First-principles data

Q: What does r²SCAN give for HfMo6S8 in R-3?
A: The theoretical Kane parameter E_p for the transition across the lowest direct bandgap is 0.30 eV.

Task: estimate the r2SCAN+rVV10 result for monoclinic K₄Pr₂Se₃S₄ in P2 (remark: 4f levels left out).
Answer: theoretical Kane parameter E_p for the transition across the lowest direct bandgap 0.30 eV

Task: estimate the r2SCAN+U result for trigonal Nb₂V₄O₉ in P3̄c1.
Answer: theoretical Kane parameter E_p for the transition across the lowest direct bandgap 0.00 eV, theoretical absorption onset relative to the band gap 0.09 eV, birefringence (λ = 589 nm) 0.102 and real part of the complex refractive index at 589 nm 1.68

Q: What does r²SCAN give for orthorhombic Ga₅As₅H₅I₂BrCl₂ in Pmn2₁?
A: The theoretical Kane parameter E_p for the transition across the lowest direct bandgap is 0.32 eV.

Task: estimate the r2SCAN+U result for orthorhombic Ca₂FeOsO₆ in Pna2₁.
Answer: theoretical Kane parameter E_p for the transition across the lowest direct bandgap 0.05 eV, theoretical absorption onset relative to the band gap 0.04 eV, birefringence (λ = 589 nm) 1.036 and real part of the complex refractive index at 589 nm 2.62

Task: estimate the r²SCAN result for triclinic TaW₅ReS₂₂ in P1.
Answer: theoretical Kane parameter E_p for the transition across the lowest direct bandgap 0.02 eV

Q: What does r²SCAN give for trigonal LiLuMg₁₈Se₁₆S₄ in P3m1 (gap: G0W0, wavelength: 490, thickness: 500)?
A: The theoretical Kane parameter E_p for the transition across the lowest direct bandgap is 0.02 eV.

Task: estimate the r²SCAN result for rock-salt BaO.
Answer: theoretical Kane parameter E_p for the transition across the lowest direct bandgap 0.00 eV

Q: What does r²SCAN give for LiBO2 in C2/m (gap: HSE06, wavelength: 589, thickness: 500)?
A: The theoretical Kane parameter E_p for the transition across the lowest direct bandgap is 0.00 eV.

Task: estimate the r²SCAN result for rhombohedral CdTe in R3m.
Answer: theoretical Kane parameter E_p for the transition across the lowest direct bandgap 8.17 eV

Q: What does r2SCAN+rVV10 give for tetragonal Zn₄Ga₂Te₅ in I4₁/amd (gap: HSE06, wavelength: 918, thickness: 500)?
A: The theoretical Kane parameter E_p for the transition across the lowest direct bandgap is 1.40 eV.

Task: estimate the r²SCAN result for monoclinic Rb₂CuZnSiAs₃ in Pm.
Answer: theoretical Kane parameter E_p for the transition across the lowest direct bandgap 0.00 eV